Crystal, Symmetry, Case, Theory, Remark, EA [eV]
Bi5SbSe3Te6, No. 8, "2D sheet, 2 ML", rVV10, doubtful, 5.07
SrIn2I4(100) surface, No. 12, slab thickness = 6.1 Å, mBEEF, -, 3.30
SnPtO4, No. 12, "2D sheet, 1 layer thick", r2SCAN+rVV10, -, 5.17
BaSrPBr(11-20) surface, No. 160, slab thickness = 9.0 Å, DFT-r2SCAN, -, 1.75
GaAl3P2As2(11-20) surface, No. 156, slab thickness = 5.9 Å, HISS, -, 4.28
Fr2NaAsBr6, Fm-3m, "(110) surface, 11.7 Å film", DFT-HSE06, -, 3.41
LuTlS2, R-3m, "(11-20) surface, 3.9 Å film", DFT-PBEsol, -, 3.22
In2SnBr2I2(110) surface, No. 12, slab thickness = 12.4 Å, DFT-PBEsol, -, 3.97
CdCN2(110) surface, No. 122, slab thickness = 3.4 Å, DFT-HSE06, -, 2.42
Sb2SSeTe, C2/m, "sheet, 3 layers", TM, -, 4.70
LaScO3(001) surface, No. 11, slab thickness = 19.2 Å, DFT (LDA), -, 2.24
delafossite ScAgO2(11-20) surface, -, slab thickness = 9.6 Å, MGGAC, -, 2.41
Mg2Sc2MnS6(110) surface, No. 12, slab thickness = 15.7 Å, optPBE-vdW, -, 4.38
Sr2GeO4, Fddd, "(010) surface, 13.0 Å film", DFT-r2SCAN, -, 2.23
WMoS3Se, -, sheet, r2SCAN+SOC, doubtful, 4.23
MgZnSe2(100) surface, No. 33, slab thickness = 10.6 Å, DFT-r2SCAN, -, 3.41